Simulation summary

DD-PBE0 on HSE06 geometries predicts that a Zn atom occupying a Sn lattice site in cassiterite (SnO₂) (charge 0, spin 1, about C2v symmetry, nucleus: Sn with 6 O at 2.05 to 2.08 Å, 4.8 Å from the atom with the most spin, mean of 4 alike) (remark: a lower, rearranged state exists; the isotropic part lacks core polarization) has an isotropic ¹¹⁹Sn hyperfine coupling a of 6.23 MHz and an axial ¹¹⁹Sn hyperfine coupling b (A∥ = a + 2b) of -0.42 MHz.